Task: estimate the DFT-LDA result for SnSi5 [C2/m, #12] (biaxial ε∥ = +3%, (100) plane).
Answer: longest distance from Si to its first shell of neighbours 2.595 Å and strain normal to the (100) plane -1.393 %

Task: estimate the DFT-LDA result for ZnSnO3 [R3m] (remark: without LO-TO splitting).
Answer: highest zone-center phonon frequency 588 cm-1